r²SCAN+rVV10 run on Zr₂₂Ti₁₁.₃O₆₆.₇ glass (remark: a learned potential made the glass) finished: constant-volume specific heat (harmonic approximation, 100 K) = 0.190 J g⁻¹ K⁻¹, constant-volume specific heat (harmonic approximation, 150 K) = 0.306 J g⁻¹ K⁻¹, constant-volume specific heat (harmonic approximation, 200 K) = 0.398 J g⁻¹ K⁻¹, constant-volume specific heat (harmonic approximation, 250 K) = 0.465 J g⁻¹ K⁻¹, constant-volume specific heat (harmonic approximation, 300 K) = 0.515 J g⁻¹ K⁻¹, constant-volume specific heat (harmonic approximation, 400 K) = 0.577 J g⁻¹ K⁻¹
r²SCAN+rVV10 run on Si₂₉.₆Mg₁₁.₅O₃₅.₃N₂₃.₆ glass (remark: a learned potential made the glass) finished: constant-volume specific heat (harmonic approximation, 500 K) = 0.993 J g⁻¹ K⁻¹, constant-volume specific heat (harmonic approximation, 600 K) = 1.06 J g⁻¹ K⁻¹
r²SCAN+rVV10 run on Hf₂₃.₈Al₁₆.₅O₃₄.₆N₂₅.₁ glass (remark: a learned potential made the glass) finished: constant-volume specific heat (harmonic approximation, 500 K) = 0.388 J g⁻¹ K⁻¹, constant-volume specific heat (harmonic approximation, 600 K) = 0.404 J g⁻¹ K⁻¹
r²SCAN+rVV10 run on Si₂₈Al₄.₂Ca₂.₈O₆₅ glass (remark: a learned potential made the glass) finished: constant-volume specific heat (harmonic approximation, 100 K) = 0.267 J g⁻¹ K⁻¹, constant-volume specific heat (harmonic approximation, 150 K) = 0.418 J g⁻¹ K⁻¹, constant-volume specific heat (harmonic approximation, 200 K) = 0.544 J g⁻¹ K⁻¹, constant-volume specific heat (harmonic approximation, 250 K) = 0.650 J g⁻¹ K⁻¹, constant-volume specific heat (harmonic approximation, 300 K) = 0.738 J g⁻¹ K⁻¹, constant-volume specific heat (harmonic approximation, 400 K) = 0.871 J g⁻¹ K⁻¹
r²SCAN+rVV10 run on amorphous Si70H30 at 1.919 g/cm³ (remark: a learned potential made the glass) finished: constant-volume specific heat (harmonic approximation, 100 K) = 0.325 J g⁻¹ K⁻¹, constant-volume specific heat (harmonic approximation, 150 K) = 0.505 J g⁻¹ K⁻¹, constant-volume specific heat (harmonic approximation, 200 K) = 0.652 J g⁻¹ K⁻¹, constant-volume specific heat (harmonic approximation, 250 K) = 0.762 J g⁻¹ K⁻¹, constant-volume specific heat (harmonic approximation, 300 K) = 0.843 J g⁻¹ K⁻¹, constant-volume specific heat (harmonic approximation, 400 K) = 0.948 J g⁻¹ K⁻¹
r²SCAN+rVV10 run on Zn₂₃.₂Ga₂₁.₄O₅₅.₄ glass (remark: a learned potential made the glass) finished: constant-volume specific heat (harmonic approximation, 100 K) = 0.227 J g⁻¹ K⁻¹, constant-volume specific heat (harmonic approximation, 150 K) = 0.323 J g⁻¹ K⁻¹, constant-volume specific heat (harmonic approximation, 200 K) = 0.397 J g⁻¹ K⁻¹, constant-volume specific heat (harmonic approximation, 250 K) = 0.453 J g⁻¹ K⁻¹, constant-volume specific heat (harmonic approximation, 300 K) = 0.493 J g⁻¹ K⁻¹, constant-volume specific heat (harmonic approximation, 400 K) = 0.546 J g⁻¹ K⁻¹
r²SCAN+rVV10 run on Zn₂₄Ga₈W₈O₆₀ glass (remark: a learned potential made the glass) finished: constant-volume specific heat (harmonic approximation, 500 K) = 0.489 J g⁻¹ K⁻¹, constant-volume specific heat (harmonic approximation, 600 K) = 0.505 J g⁻¹ K⁻¹
r²SCAN+rVV10 run on amorphous Si66La34 oxynitride with 26% N (remark: a learned potential made the glass) finished: constant-volume specific heat (harmonic approximation, 500 K) = 0.593 J g⁻¹ K⁻¹, constant-volume specific heat (harmonic approximation, 600 K) = 0.625 J g⁻¹ K⁻¹
r²SCAN+rVV10 run on GeTeSe glass (atomic ratio Ge:Te:Se = 25:37:38) (remark: a learned potential made the glass) finished: constant-volume specific heat (harmonic approximation, 100 K) = 0.191 J g⁻¹ K⁻¹, constant-volume specific heat (harmonic approximation, 150 K) = 0.222 J g⁻¹ K⁻¹, constant-volume specific heat (harmonic approximation, 200 K) = 0.237 J g⁻¹ K⁻¹, constant-volume specific heat (harmonic approximation, 250 K) = 0.245 J g⁻¹ K⁻¹, constant-volume specific heat (harmonic approximation, 300 K) = 0.250 J g⁻¹ K⁻¹, constant-volume specific heat (harmonic approximation, 400 K) = 0.255 J g⁻¹ K⁻¹
r2SCAN meta-GGA run on FeBC glass (atomic ratio Fe:B:C = 62:29:9) (remark: a learned potential made the glass) finished: constant-volume specific heat (harmonic approximation, 100 K) = 0.225 J g⁻¹ K⁻¹, constant-volume specific heat (harmonic approximation, 150 K) = 0.340 J g⁻¹ K⁻¹, constant-volume specific heat (harmonic approximation, 200 K) = 0.419 J g⁻¹ K⁻¹, constant-volume specific heat (harmonic approximation, 250 K) = 0.475 J g⁻¹ K⁻¹, constant-volume specific heat (harmonic approximation, 300 K) = 0.513 J g⁻¹ K⁻¹, constant-volume specific heat (harmonic approximation, 400 K) = 0.561 J g⁻¹ K⁻¹
r²SCAN+rVV10 run on silicon glass (2.332 g/cc) (remark: a learned potential made the glass) finished: constant-volume specific heat (harmonic approximation, 500 K) = 0.819 J g⁻¹ K⁻¹, constant-volume specific heat (harmonic approximation, 600 K) = 0.839 J g⁻¹ K⁻¹
r²SCAN+rVV10 run on Al₁₉.₈Hf₁₁.₇Zr₅.₁O₆₃.₄ glass (remark: a learned potential made the glass) finished: constant-volume specific heat (harmonic approximation, 100 K) = 0.150 J g⁻¹ K⁻¹, constant-volume specific heat (harmonic approximation, 150 K) = 0.241 J g⁻¹ K⁻¹, constant-volume specific heat (harmonic approximation, 200 K) = 0.318 J g⁻¹ K⁻¹, constant-volume specific heat (harmonic approximation, 250 K) = 0.379 J g⁻¹ K⁻¹, constant-volume specific heat (harmonic approximation, 300 K) = 0.425 J g⁻¹ K⁻¹, constant-volume specific heat (harmonic approximation, 400 K) = 0.487 J g⁻¹ K⁻¹
r²SCAN+rVV10 run on Al₂₂.₈B₁₇.₂O₆₀ glass (remark: a learned potential made the glass) finished: constant-volume specific heat (harmonic approximation, 100 K) = 0.263 J g⁻¹ K⁻¹, constant-volume specific heat (harmonic approximation, 150 K) = 0.434 J g⁻¹ K⁻¹, constant-volume specific heat (harmonic approximation, 200 K) = 0.586 J g⁻¹ K⁻¹, constant-volume specific heat (harmonic approximation, 250 K) = 0.716 J g⁻¹ K⁻¹, constant-volume specific heat (harmonic approximation, 300 K) = 0.824 J g⁻¹ K⁻¹, constant-volume specific heat (harmonic approximation, 400 K) = 0.986 J g⁻¹ K⁻¹
r2SCAN meta-GGA run on NiSiP glass (atomic ratio Ni:Si:P = 71:6:23) (remark: a learned potential made the glass) finished: constant-volume specific heat (harmonic approximation, 100 K) = 0.243 J g⁻¹ K⁻¹, constant-volume specific heat (harmonic approximation, 150 K) = 0.336 J g⁻¹ K⁻¹, constant-volume specific heat (harmonic approximation, 200 K) = 0.390 J g⁻¹ K⁻¹, constant-volume specific heat (harmonic approximation, 250 K) = 0.421 J g⁻¹ K⁻¹, constant-volume specific heat (harmonic approximation, 300 K) = 0.441 J g⁻¹ K⁻¹, constant-volume specific heat (harmonic approximation, 400 K) = 0.463 J g⁻¹ K⁻¹
r²SCAN+rVV10 run on amorphous La60Ti25Zr10Si5 oxide (remark: a learned potential made the glass) finished: constant-volume specific heat (harmonic approximation, 500 K) = 0.460 J g⁻¹ K⁻¹, constant-volume specific heat (harmonic approximation, 600 K) = 0.473 J g⁻¹ K⁻¹
r²SCAN+rVV10 run on AsTe glass (atomic ratio As:Te = 38:62) (remark: a learned potential made the glass) finished: constant-volume specific heat (harmonic approximation, 500 K) = 0.229 J g⁻¹ K⁻¹, constant-volume specific heat (harmonic approximation, 600 K) = 0.230 J g⁻¹ K⁻¹
r²SCAN+rVV10 run on Sn₂₅.₁Zn₁₂.₄O₆₂.₅ glass (remark: a learned potential made the glass) finished: constant-volume specific heat (harmonic approximation, 500 K) = 0.468 J g⁻¹ K⁻¹, constant-volume specific heat (harmonic approximation, 600 K) = 0.483 J g⁻¹ K⁻¹
r2SCAN meta-GGA run on Ca₇Ti₂La glass (remark: a learned potential made the glass; the alloy has partly unmixed; some cells are partly ordered) finished: constant-volume specific heat (harmonic approximation, 500 K) = 0.478 J g⁻¹ K⁻¹, constant-volume specific heat (harmonic approximation, 600 K) = 0.480 J g⁻¹ K⁻¹
r²SCAN+rVV10 run on GeAsPSe glass (atomic ratio Ge:As:P:Se = 16:18:7:59) (remark: a learned potential made the glass) finished: constant-volume specific heat (harmonic approximation, 500 K) = 0.330 J g⁻¹ K⁻¹, constant-volume specific heat (harmonic approximation, 600 K) = 0.332 J g⁻¹ K⁻¹
r²SCAN+rVV10 run on Zn₁₉.₃In₁₃Zr₉.₆O₅₈.₁ glass (remark: a learned potential made the glass) finished: constant-volume specific heat (harmonic approximation, 500 K) = 0.499 J g⁻¹ K⁻¹, constant-volume specific heat (harmonic approximation, 600 K) = 0.512 J g⁻¹ K⁻¹
r²SCAN+rVV10 run on Si₁₈.₈La₁₂.₇Al₄.₇O₆₃.₈ glass (remark: a learned potential made the glass) finished: constant-volume specific heat (harmonic approximation, 100 K) = 0.204 J g⁻¹ K⁻¹, constant-volume specific heat (harmonic approximation, 150 K) = 0.301 J g⁻¹ K⁻¹, constant-volume specific heat (harmonic approximation, 200 K) = 0.378 J g⁻¹ K⁻¹, constant-volume specific heat (harmonic approximation, 250 K) = 0.439 J g⁻¹ K⁻¹, constant-volume specific heat (harmonic approximation, 300 K) = 0.489 J g⁻¹ K⁻¹, constant-volume specific heat (harmonic approximation, 400 K) = 0.560 J g⁻¹ K⁻¹
r²SCAN+rVV10 run on Hf₂₅.₉Zn₁₁.₁O₆₃ glass (remark: a learned potential made the glass) finished: constant-volume specific heat (harmonic approximation, 500 K) = 0.353 J g⁻¹ K⁻¹, constant-volume specific heat (harmonic approximation, 600 K) = 0.364 J g⁻¹ K⁻¹
r2SCAN meta-GGA run on amorphous Zr62W38 (remark: a learned potential made the glass) finished: constant-volume specific heat (harmonic approximation, 100 K) = 0.145 J g⁻¹ K⁻¹, constant-volume specific heat (harmonic approximation, 150 K) = 0.171 J g⁻¹ K⁻¹, constant-volume specific heat (harmonic approximation, 200 K) = 0.181 J g⁻¹ K⁻¹, constant-volume specific heat (harmonic approximation, 250 K) = 0.187 J g⁻¹ K⁻¹, constant-volume specific heat (harmonic approximation, 300 K) = 0.190 J g⁻¹ K⁻¹, constant-volume specific heat (harmonic approximation, 400 K) = 0.193 J g⁻¹ K⁻¹
r²SCAN+rVV10 run on Al₁₇Hf₁₂.₇Si₆.₅O₆₃.₈ glass (remark: a learned potential made the glass) finished: constant-volume specific heat (harmonic approximation, 100 K) = 0.153 J g⁻¹ K⁻¹, constant-volume specific heat (harmonic approximation, 150 K) = 0.243 J g⁻¹ K⁻¹, constant-volume specific heat (harmonic approximation, 200 K) = 0.320 J g⁻¹ K⁻¹, constant-volume specific heat (harmonic approximation, 250 K) = 0.381 J g⁻¹ K⁻¹, constant-volume specific heat (harmonic approximation, 300 K) = 0.429 J g⁻¹ K⁻¹, constant-volume specific heat (harmonic approximation, 400 K) = 0.496 J g⁻¹ K⁻¹